Formula, Space group, Case, Method, Lattice thermal conductivity along c at 1000 K by the Boltzmann equation in r2SCAN [W/(m K)]
Ge1 N4 Si1 Zn2, P21, temperature: 1000, DFT-r2SCAN, 10.89